- B3In2N5 in I-4m2, at 4 GPa: LAK (remark: doubtful) hole effective mass (harmonic mean over directions) 0.571 mₑ